PET-OMat-S (machine-learned potential) gives CaCoCu₄O₆ [Pmm2] a polycrystalline shear modulus in the Voigt-Reuss-Hill approximation of 31.15 GPa, a Hill-averaged Young's modulus of 83.21 GPa, a ν (Hill average) of 0.336, a longitudinal sound speed in the polycrystalline material of 4.824 km s⁻¹, a transverse sound velocity v_t of the polycrystalline aggregate of 2.398 km s⁻¹ and a Debye temperature from elastic wave velocities of 355.2 K.
MACE-MPA-0 (machine-learned potential) predicts that Fe₂Co₇ [P3̄1m] has a polycrystalline shear modulus in the Voigt-Reuss-Hill approximation of 56.18 GPa, a Hill-averaged Young's modulus of 150.1 GPa, an elastic modulus C11 of 277.1 GPa, an elastic modulus C12 of 106.6 GPa, an elastic modulus C13 of 74.14 GPa and an elastic modulus C33 of 310.4 GPa.
MACE-MPA-0 (machine-learned potential) gives VMnNi₂ [I4/mmm] a polycrystalline shear modulus in the Voigt-Reuss-Hill approximation of 96.09 GPa, a Hill-averaged Young's modulus of 242.1 GPa, an elastic modulus C11 of 199.1 GPa, an elastic modulus C12 of 122.0 GPa, an elastic modulus C13 of 135.8 GPa and an elastic modulus C33 of 412.7 GPa.
PET-OMat-S (machine-learned potential) predicts that Cd₂YPt [Cmcm] has a polycrystalline shear modulus in the Voigt-Reuss-Hill approximation of 26.85 GPa, a Hill-averaged Young's modulus of 72.52 GPa, a ν (Hill average) of 0.350, a longitudinal sound speed in the polycrystalline material of 3.508 km s⁻¹, a transverse sound velocity v_t of the polycrystalline aggregate of 1.684 km s⁻¹ and a Debye temperature from elastic wave velocities of 200.2 K.